DFT results

| Crystal | Space group | System | Theory | Remark | Surface energy γ [J/m2] |
|---|---|---|---|---|---|
| Sr$_{2}$SbBr | I4$_{1}$/amd | (1 0 1) facet, 11.6 Å film | r2SCAN+SOC | - | 0.41 |
| LiTlZnSe$_{2}$ | C2/m | (1 1 0) facet, 11.6 Å film | MACE-MPA-0 (machine-learned potential) | - | 0.37 |
| hcp Ru | P6$_{3}$/mmc | (10$\bar{1}$1) facet, 4.1 Å film | r2SCAN+D3(BJ)-ATM | - | 3.21 |
| In$_{2}$Ga$_{2}$N$_{3}$As | P3m1 | (11$\bar{2}$0) facet, 8.9 Å film | r2SCAN | - | 0.74 |
| Co2NiGa3 | P4/mmm | (110) surface, 5.9 Å film | PBEsol | - | 1.70 |
| InB$_{2}$P$_{2}$As | P3m1 | (11$\bar{2}$0) facet, 7.0 Å film | r2SCAN | - | 0.44 |
| V$_{5}$Sb$_{4}$ | I4/m | (1 1 0) facet, 20.7 Å film | PET-OMat-S (machine-learned potential) | - | 0.50 |
| Sr$_{2}$ZnNBi | P2$_{1}$/m | (0 1 0) facet, 6.3 Å film | PBEsol | - | 0.77 |
| AuSb | Fm$\bar{3}$m | (1 1 0) facet, 4.0 Å film | r2SCAN | - | 0.70 |
| ZrB$_{12}$ | Fm$\bar{3}$m | (0 0 1) facet, 7.4 Å film | HSE06 | doubtful: it includes the strain energy of another functional's geometry | 4.26 |
| VFe2Pd6 | Fmmm | (010) surface, 11.2 Å film | PBEsol | doubtful | 1.61 |
| CaPdCd | Pnma | (0 1 0) facet, 8.6 Å film | HSE06 | doubtful: it includes the strain energy of another functional's geometry | 0.86 |
| YInSn | P3m1 | (11-20) surface, 6.9 Å film | PBEsol | - | 0.74 |
| Pb$_{4}$SnSe$_{2}$Te$_{3}$ | Cm | (0 1 0) facet, 8.9 Å film | HSE06 | - | 0.21 |
| Zr$_{2}$TiAl$_{3}$ | P6$_{3}$/mmc | (10$\bar{1}$0) facet, 14.0 Å film | rev-vdW-DF2 | doubtful: it includes the strain energy of another functional's geometry | 1.77 |
| Mg2CdSe3 | Cc | (010) surface, 6.3 Å film | PET-OMAD-S+D3(BJ) (machine-learned potential) | - | 0.66 |
| NbVN$_{2}$ | Imm2 | (1 0 0) facet, 7.1 Å film | PBEsol | - | 3.20 |
| Ba$_{2}$CaS$_{3}$ | Immm | (1 0 0) facet, 8.6 Å film | r2SCAN | - | 0.76 |
| NiAuIn4 | P4/mmm | (101) surface, 3.7 Å film | AM05 | doubtful: it includes the strain energy of another functional's geometry | 0.79 |
| Cd$_{2}$HgO$_{3}$ | R$\bar{3}$m | (11$\bar{2}$0) facet, 6.8 Å film | r2SCAN | - | 0.74 |
| Hf$_{2}$NbC$_{3}$ | I4/mmm | (0 0 1) facet, 20.4 Å film | LDA (VWN) | doubtful: it includes the strain energy of another functional's geometry | 2.07 |
| FeCo3Ge | Cmcm | (001) surface, 5.9 Å film | MS-B86bl | doubtful: it includes the strain energy of another functional's geometry | 2.07 |
| NaLi$_{2}$Sb | Fm$\bar{3}$m | (1 1 0) facet, 7.2 Å film | r2SCAN | - | 0.58 |
| BaAu$_{5}$ | P6/mmm | (10$\bar{1}$0) facet, 16.0 Å film | r2SCAN+rVV10 | doubtful: it includes the strain energy of another functional's geometry | 1.20 |